Calculated properties

| compound | symmetry | system | method | remark | result |
|---|---|---|---|---|---|
| B5P2AsSb2 | R3m, #160 | - | PBEsol | - | me* 0.31 m0 |
| ordered Ca2NCl0.5I0.5 | R-3m, #166 | neutral vacant I site, 32-atom cell | B3LYP | doubtful | max. atomic spin moment ms 0.010 μ_B |
| Y5RuIr4 | P4/mmm, #123 | - | LDA | - | calculated VBM–CBM gap 0.0 eV |
| MgCdAgCu | F222, #22 | - | PBEsol | - | N(E) within ~0.4 eV of EF 0.276 states/eV per atom |
| Rh2Cu5 (001) | C2/c, #15 | 10.0 Å film | HSE06 | doubtful: it includes the strain energy of another functional's geometry | surface energy 1.9 J/m2 |
| Ti3Ta4NbC4 | P3m1, #156 | Zr dopant on a Nb site, 1 in 4 | r²SCAN+SOC | doubtful: it includes the strain energy of another functional's geometry | substitution energy 0.2 eV |
| YSc4AlN6 | Cm, #8 | - | HSE06 | - | calculated widest band gap in the vicinity of the Fermi level 1.251 eV; calculated E_LUMO − E_HOMO 1.251 eV |
| Ni3Cu (11-20) | R-3m, #166 | 3.7 Å film | PBEsol+DMFT | - | calculated VBM–CBM gap 0.0 eV |
| NbIr8 (100) | I4/mmm, #139 | 8.2 Å film | PBEsol | - | vacuum work function 4.9 eV |
| Cs2Lu2Bi2S | I4/mmm, #139 | neutral vacant Bi site, 35-atom cell | r²SCAN+SOC | - | N(E) within ~0.4 eV of EF 0.166 states/eV per atom |
| gamma2-Mn5Al8 | R3m, #160 | Nb dopant on a Mn site (next to 7 Al and 5 Mn), 1 in 10 | r2SCAN | doubtful | N(E) within ~0.4 eV of EF 0.541 states/eV per atom; DOS spin polarization near EF -22.73 %; total spin magnetic moment of the cell 19.16 μ_B; max. atomic spin moment ms 3.440 μ_B |
| Nb3W2Mo | P4mm | neutral W vacancy (14-fold site), 24-atom cell, from the pure elements | PET-OMAD-S (machine-learned potential) | - | defect formation enthalpy ΔHf 3.4 eV |